formula; case; theory; remark; result
Ge(100) 2×1 with both atoms of every dimer bearing one H, and Br in place of 4.7 H per nm²; 1.28 nm² cell; r²SCAN+rVV10; -; "Bader charge state (average net charge) of newly added Br attached to 1 Ge -0.43 e; average Br-Ge distance for added Br with 1 bonded Ge neighbors 2.314 Å"
initially bare rutile GeO2(110), after replacing 3.7 O per nm² by S; 1.07 nm² cell; r²SCAN+rVV10; "a rebuilt layer, which a real surface needn't reach; sensitive to the slab's thickness"; "Bader charge state (average net charge) of newly added S attached to 2 Ge -0.68 e; average S-Ge distance for added S with 2 bonded Ge neighbors 2.229 Å"
Cl-for-H exchanged 4H-SiC(0001) (1.0 per nm²) starting from one H on every top Si; 0.98 nm² cell; r²SCAN+rVV10; on the hexagonally stacked one of this polytype's two terraces; "Bader charge state (average net charge) of newly added Cl attached to 1 Si -0.79 e; average Cl-Si distance for added Cl with 1 bonded Si neighbors 2.073 Å"
initially unpassivated GaAs(110) with hydrogen adsorbed to an areal density of 4.4 atoms/nm²; 1.35 nm² cell; r²SCAN+rVV10; -; "Bader charge state (average net charge) of newly added H attached to 1 As -0.22 e; average H-As distance for added H with 1 bonded As neighbors 1.511 Å"